Simulation summary

Within PBEsol, the (110) surface of Hf5CoZn4 (P4/mmm) (4.6 Å film) is found to have a work function of 4.16 eV.
A thin (001)-oriented layer of RuNiSi (thickness: approx. 10 Å, indexing: ordered cell, substitution: Ir for outermost Ni) was studied in HSE06, where its work function equals 4.87 eV.
Within r2SCAN+SOC, an YScPd(10$\bar{1}$0) slab (P$\bar{6}$2m, hexagonal) (12.2 Å slab) is found to have a work function of 2.81 eV.
Within PBEsol, a ThCr2Si2-type BaRh$_2$As$_2$(101) slab (7.7 Å slab) is found to have a work function of 3.80 eV.
an Y$_3$Pt$_2$AuZn$_3$(10$\bar{1}$0) slab (P$\bar{6}$2m, hexagonal) (12.6 Å slab) was studied in r2SCAN+SOC, where its work function equals 3.36 eV.
a Sc$_2$HfCu(110) slab (P4/mmm, tetragonal) (4.4 Å slab) was studied in HSEsol+SOC, where its work function equals 3.12 eV.
Within HSE06, a (10-10) film of Sc3IrGa2Al3 (about 12 Å thick (on the ordered crystal's own axes)) is found to have a work function of 3.65 eV.
Within SOGGA, a La$_2$Pd$_2$Au$_3$(001) slab (C2/m, monoclinic) (13.4 Å slab) is found to have a work function of 4.39 eV.
Within PBEsol, a ZnSn$_2$Bi(11$\bar{2}$0) slab (R3m, rhombohedral) (6.5 Å slab) (remark: doubtful) is found to have a work function of 4.18 eV.
Within r²SCAN, the (010) surface of IrRh2In3 (Cmmm) (13.1 Å film) is found to have a work function of 4.69 eV.
A thin (110)-oriented layer of Nb$_8$Mo (thickness t ≈ 14 Å) was studied in PBEsol, where its work function equals 4.60 eV.
A sheet of MnCoTe2 (P-4m2) (1 layer) was studied in rVV10+SOC (remark: doubtful: the cells may be in different spin or electronic states, so their differences needn't come from the stated change), where its work function equals 4.54 eV.
Within HSE06, a La$_3$RhPt$_2$In$_3$(10$\bar{1}$0) slab (P$\bar{6}$2m, hexagonal) (19.9 Å slab) is found to have a work function of 2.99 eV.
an In$_2$PAs(110) slab (P4/mmm, tetragonal) (13.9 Å slab) was studied in PBEsol+D3(BJ), where its work function equals 4.68 eV.
Within HSE06, a Cu$_2$AlTeSe$_2$(100) slab (Cmc2$_1$, orthorhombic) (11.8 Å slab) is found to have a work function of 5.88 eV.
a La$_2$Pd$_6$In(10$\bar{1}$1) slab (P$\bar{3}$m1, trigonal) (7.7 Å slab) was studied in r²SCAN, where its work function equals 2.81 eV.
a Mn$_3$B$_2$(101) slab (P4/mbm, tetragonal) (3.8 Å slab) was studied in PBEsol (remark: doubtful), where its work function equals 4.34 eV.
a Pt$_3$In(0001) slab (P6$_3$/mmc, hexagonal) (4.6 Å slab) was studied in HSE06, where its work function equals 5.05 eV.
Within HSE06, a (110) film of MnPtCuAl (about 11 Å thick, with Cd for the outermost Al) is found to have a work function of 4.44 eV.
Within rVV10, a two-dimensional crystal of GeSbTe$_3$ (R3m, rhombohedral) (N = 3 layers) (remark: doubtful) is found to have a work function of 5.14 eV.
Within r2SCAN+rVV10, a Ti$_3$MoNi$_2$(110) slab (P4/mmm, tetragonal) (4.4 Å slab) is found to have a work function of 4.30 eV.
Within HSE06, a Ti$_4$InSbN$_2$(11$\bar{2}$0) slab (P$\bar{6}$m2, hexagonal) (6.3 Å slab) is found to have a work function of 3.65 eV.
a Ca$_6$NiAs$_2$(10$\bar{1}$0) slab (P$\bar{6}$2m, hexagonal) (6.8 Å slab) was studied in LDA, where its work function equals 2.54 eV.
Within r²SCAN, a thin (100)-oriented layer of CaScTaIr$_2$ (thickness t ≈ 9 Å) is found to have a work function of 3.50 eV.